Computed values

Calculations on monoclinic (P21/c) HfO2 with Mg on 6.25% of the cation sites and Nb on 12.5% of the cation sites (stress-free, one quasi-random Hf26Nb4Mg2O64 cell) with HSE06 on r2SCAN+rVV10 geometries (remark: not checked against measurements) yield a ΔE vs. Pca2_1 of -81.8 meV per formula unit. Calculations on monoclinic HfO$_{2}$ (P21/c) alloyed with Ba and W at 6.25% and 6.25% of the metal sites, respectively (stress-free, one quasi-random Hf28Ba2W2O64 cell) with HSE06 on r2SCAN+rVV10 geometries (remark: not checked against measurements) yield a ΔE vs. Pca2_1 of -56.7 meV per formula unit. Calculations on t-phase HfO$_{2}$ (space group P42/nmc) with 6.25 cation% Ca and 12.5 cation% Nb (stress-free, one quasi-random Hf26Nb4Ca2O64 cell) with HSE06 on r2SCAN+rVV10 geometries (remark: the same calculation in r2SCAN+rVV10 missed its lab check; the tetragonal cell is distorted, and is tetragonal only on average) yield a ΔE vs. Pca2_1 of 25.3 meV per formula unit. With r2SCAN+rVV10, we obtain for t-phase HfO$_{2}$ (space group P42/nmc) with 3.12 cation% Si and 3.12 cation% Ce (stress-free, one quasi-random Hf30SiCeO64 cell) (remark: this method missed its lab check; the tetragonal cell is distorted, and is tetragonal only on average) a ΔE vs. Pca2_1 of 6.3 meV per formula unit.